transition-state theory on optB88-vdW//r2SCAN+rVV10 gives the reaction [C4H3S]* + Mo(CO)6 → [C4H3S]Mo(CO)5* + CO at a full inhibitor layer of thiophene (bound by thiophene → C4H3S* + ½ H2; 3.9 per nm²) on bare TiN(100) (1.78 nm² cell, gas at 10 Pa) (remark: not checked against measurements; its electronic state is in doubt; other bonds change too; with estimated vibrations) a log10 of the net rate per site in s⁻¹, ignoring competing reactions (150 °C) of -8.3, a log10 of the net rate per site in s⁻¹, ignoring competing reactions (250 °C) of -7.1 and a log10 of the net rate per site in s⁻¹, ignoring competing reactions (350 °C) of -6.2.
transition-state theory on HSE06-D3(BJ)//r2SCAN+rVV10 gives the reaction Ru(cymene)(chd·H)* + H2 → Ru(chd·H)(H2)* + cymene (with the co-reactant's H-H bond parted) on amorphous HfO2 with 6.7 OH per nm², functionalized through O-H* + Ru(cymene)(chd) → O-Ru(cymene)(chd·H)*, chd = cyclohexadiene (1.19 nm² cell, gas at 10 Pa) (remark: not checked against measurements; a lower path may exist; a structure isn't fully relaxed; crowded by its periodic images; one patch of a glass that a learned potential made; the saddle may be that of another motion; with estimated vibrations) a log10 of the net rate per site in s⁻¹, ignoring competing reactions (150 °C) of -9.6, a log10 of the net rate per site in s⁻¹, ignoring competing reactions (250 °C) of -7.0, a log10 of the net rate per site in s⁻¹, ignoring competing reactions (350 °C) of -5.2 and a log10 of the net rate per site in s⁻¹, ignoring competing reactions (450 °C) of -3.9.
rev-vdW-DF2//r2SCAN+rVV10 gives the reaction Si(OH)(OtBu)3 → C12H27O4Si* + H* (by O-H scission; Si(OH)(OtBu)3 = tris(tert-butoxy)(hydroxy)silane) at a full inhibitor layer of (dimethylamino)trimethylsilane (bound by SiMe3(NMe2) + H* → SiC3H9* + C2H7N; 2.8 per nm²), less one molecule per cell, on amorphous SiO2 with 4.1 OH per nm² (1.45 nm² cell) (remark: not checked against measurements; one patch of a glass that a learned potential made; the slab has a lower form) a transition-state energy (relative to the separated reactants) of 0.95 eV, an activation barrier (from the adsorbed state) of 1.82 eV, a shift of the transition-state energy by the inhibitor (inhibited less uninhibited surface, each at its best site) of 1.13 eV and a reaction energy (from the separated reactants to the adsorbed products) of -0.66 eV.
transition-state theory on rev-vdW-DF2//r2SCAN+rVV10 gives the reaction SiH(NMe2)3 → Si(NMe2)3* + H* (SiH(NMe2)3 = tris(dimethylamino)silane) at a full inhibitor layer of butanethiol (bound by BuSH → C4H9S* + ½ H2; 6.1 per nm²) on bare Cu(111) slab (1.48 nm² cell, gas at 10 Pa) (remark: not checked against measurements; a structure isn't fully relaxed; a surface atom is drawn up, over an unknown barrier; from a constrained structure, not a true saddle; its electronic state is in doubt; with estimated vibrations) a Arrhenius activation energy of the reaction from the adsorbed state (250 °C) of 3.72 eV, a log10 of the rate constant of the reaction from the adsorbed state in s⁻¹ (250 °C) of -23.7 and a log10 of the reaction probability per collision (250 °C) of -39.2.